Computed values

shorted thin-film capacitor of wurtzite-structured AlN(0001) with O-terminated RuO2(101) as top and bottom electrodes, 8 cation planes thick, rutile RuO2 strained to fit the film, single domain, at the interface that the polarization points away from | r2SCAN+rVV10 (remark: not checked against measurements; an electrode reconstructed; an interface reacted) | N_contacts/A for Al(film)–Ru(electrode): 12.0 per nm² | shortest Al(film)–Ru(electrode) distance: 3.02 Å | average Al(film)–Ru(electrode) contact distance: 3.12 Å
a shorted capacitor of wurtzite AlN (0001) between RuAl(110) electrodes, 8 cation planes thick, CsCl-type RuAl strained to fit the film, abrupt single-domain model, at the interface that the polarization points toward | r2SCAN+rVV10 (remark: not checked against measurements; the electrode is strained by up to 6.2%; an electrode reconstructed) | N_contacts/A for Al(film)–Ru(electrode): 14.4 per nm² | shortest Al(film)–Ru(electrode) distance: 2.52 Å | average Al(film)–Ru(electrode) contact distance: 2.79 Å | areal density of Al(film)–Al(electrode) contacts: 6.0 per nm² | shortest Al(film)–Al(electrode) distance: 2.73 Å | mean interfacial contact distance d(Al–Al) between film and electrode: 2.78 Å